r2SCAN + T-matrix and Boltzmann transport run on 3C-SiC in F-43m, As interstitial defect (As_{i}), defect conc. 1E20/cm3, q = +1, 2 unpaired e⁻, excl. free-carrier scattering (remark: this method missed its lab check on dopants that give free carriers; the defect's scattering is probably a little low; leaves out scattering by the defect's spin or reorientation; may not be converged in the phonon mesh) finished: lattice thermal conductivity at 300 K (free paths limited by boundaries to 20 nm) = 24.9 W/(m K), lattice thermal conductivity at 300 K (free paths limited by boundaries to 100 nm) = 46.2 W/(m K), lattice thermal conductivity at 300 K (free paths limited by boundaries to 1000 nm) = 69.3 W/(m K)
PBEsol (partly with r2SCAN force constants) + T-matrix and Boltzmann transport run on ZnInGaO4 in R3m, Mg substituting for In (MgIn), modeled as ordered, 1 x 10^20 defects per cm^3 of charge -1, ignoring phonon scattering by free carriers, mean over all directions (remark: the same calculation in r2SCAN missed its lab check on dopants that give free carriers; the defect's scattering is probably a little low; the real, disordered material conducts heat much less well) finished: lattice thermal conductivity at 300 K (with only the defect's force-constant change) = 22.1 W/(m K)
PBEsol (partly with r2SCAN force constants) + T-matrix and Boltzmann transport run on wurtzite AlN in P63mc, interstitial H, charge -1, no free-carrier scattering, 1e20 defects/cm³ (remark: the same calculation in r2SCAN missed its lab check on dopants that give free carriers; the defect's scattering is probably a little low) finished: lattice thermal conductivity at 300 K (perpendicular to c) = 243 W/(m K), lattice thermal conductivity at 300 K (along c) = 232 W/(m K)
PBEsol (partly with r2SCAN force constants) + T-matrix and Boltzmann transport run on sapphire (Al2O3), P interstitial defect (P_{i}), charge state +3, free-carrier scattering neglected, defect concentration 1 × 10²⁰ cm⁻³, directionally averaged (remark: the same calculation in r2SCAN missed its lab check on dopants that give free carriers; the defect's scattering is probably a little low) finished: lattice thermal conductivity at 300 K (with only the defect's force-constant change, as if it had no mass) = 26.0 W/(m K)